First-principles data

Task: estimate the MACE-MPA-0 (machine-learned potential) result for hexagonal B1 Pd2 (P63/mmc, hexagonal).
Answer: formation energy from the elements -0.13 eV per atom

Q: What does BLYP give for tetragonal In1 Mg1 Sb1 Sn1 (P4mm, tetragonal)?
A: The formation energy from the elements is -0.01 eV per atom.

Task: estimate the r2SCAN+SOC result for orthorhombic Ag2 Sn2 Sr1 (Pmmn, orthorhombic).
Answer: formation energy from the elements -0.36 eV per atom

Q: What does vdW-DF give for tetragonal Co6 Ta1 Ti1 (I4mm, tetragonal) (remark: doubtful: it includes the strain energy of another functional's geometry)?
A: The formation energy from the elements is -0.17 eV per atom.